r2SCAN meta-GGA run on Ca3Mg7Ga4 [C2/m, monoclinic] finished: average Bader volume per Ca atom = 16.0 Å^3, average Bader volume per Mg atom = 11.6 Å^3, average Bader volume per Ga atom = 49.2 Å^3
r²SCAN+U+rVV10 run on CoPd2O6 [P-31m] finished: average Bader volume per Co atom = 7.1 Å^3, average Bader volume per Pd atom = 11.3 Å^3, average Bader volume per O atom = 11.2 Å^3
r2SCAN meta-GGA run on MgHf2FeIr2Al2 [P-4m2, tetragonal] finished: average Bader volume per Mg atom = 5.4 Å^3, average Bader volume per Hf atom = 13.4 Å^3, average Bader volume per Fe atom = 14.5 Å^3, average Bader volume per Ir atom = 30.7 Å^3, average Bader volume per Al atom = 8.8 Å^3
r²SCAN+rVV10 run on Cs2RbTlCl4 [P2/m, monoclinic] finished: average Bader volume per Cs atom = 39.2 Å^3, average Bader volume per Rb atom = 28.7 Å^3, average Bader volume per Tl atom = 34.1 Å^3, average Bader volume per Cl atom = 37.7 Å^3
r²SCAN+rVV10 run on Rb3YSb2Se6 [C2/m, monoclinic] finished: average Bader volume per Rb atom = 28.3 Å^3, average Bader volume per Y atom = 15.6 Å^3, average Bader volume per Sb atom = 22.6 Å^3, average Bader volume per Se atom = 36.5 Å^3
r2SCAN meta-GGA run on ScHf4NbSi4 [P4/m, tetragonal] finished: average Bader volume per Sc atom = 11.6 Å^3, average Bader volume per Hf atom = 15.8 Å^3, average Bader volume per Nb atom = 18.2 Å^3, average Bader volume per Si atom = 21.1 Å^3
r²SCAN+rVV10 run on Cs2Pd2USe4 [C2/m] finished: average Bader volume per Cs atom = 35.9 Å^3, average Bader volume per Pd atom = 19.6 Å^3, average Bader volume per U atom = 20.2 Å^3, average Bader volume per Se atom = 30.2 Å^3
r2SCAN meta-GGA run on La5CuGa4 [P4/mmm, tetragonal] finished: average Bader volume per La atom = 24.7 Å^3, average Bader volume per Cu atom = 25.1 Å^3, average Bader volume per Ga atom = 28.7 Å^3
r2SCAN meta-GGA run on Ti2Se3 [R-3, rhombohedral] finished: average Bader volume per Ti atom = 10.2 Å^3, average Bader volume per Se atom = 27.4 Å^3
r2SCAN meta-GGA run on Pd8In2Sn [C2/m, monoclinic] finished: average Bader volume per Pd atom = 16.6 Å^3, average Bader volume per In atom = 15.0 Å^3, average Bader volume per Sn atom = 15.8 Å^3
r2SCAN meta-GGA run on SrCaRhP [Amm2, orthorhombic] finished: average Bader volume per Sr atom = 20.3 Å^3, average Bader volume per Ca atom = 15.4 Å^3, average Bader volume per Rh atom = 30.9 Å^3, average Bader volume per P atom = 30.3 Å^3
r²SCAN+rVV10 run on K3Sc3PaS8 [R-3m, rhombohedral] finished: average Bader volume per K atom = 21.0 Å^3, average Bader volume per Sc atom = 10.3 Å^3, average Bader volume per Pa atom = 19.6 Å^3, average Bader volume per S atom = 31.9 Å^3
r2SCAN meta-GGA run on Na4IrO4 [I4/m, tetragonal] finished: average Bader volume per Na atom = 8.3 Å^3, average Bader volume per Ir atom = 22.1 Å^3, average Bader volume per O atom = 15.8 Å^3
r²SCAN+rVV10 run on GeN4H10F6 [P2_1/c, monoclinic] finished: average Bader volume per Ge atom = 5.4 Å^3, average Bader volume per N atom = 11.6 Å^3, average Bader volume per H atom = 2.6 Å^3, average Bader volume per F atom = 14.1 Å^3
r2SCAN meta-GGA run on Sc3PdCu2Al3 [P-62m, hexagonal] finished: average Bader volume per Sc atom = 11.5 Å^3, average Bader volume per Pd atom = 29.8 Å^3, average Bader volume per Cu atom = 23.9 Å^3, average Bader volume per Al atom = 13.5 Å^3
r2SCAN meta-GGA run on AuSc6Se3S2 [C2/m] finished: average Bader volume per Au atom = 32.1 Å^3, average Bader volume per Sc atom = 11.1 Å^3, average Bader volume per Se atom = 28.9 Å^3, average Bader volume per S atom = 25.7 Å^3